First-principles data

According to DFT (LDA), Mn substituting for Ni at the (111) twin boundary in MnP-type NiSi (2.63 solute atoms per nm²) has a m_Mn, magnetic moment of the Mn solute of 1.56 Bohr magnetons.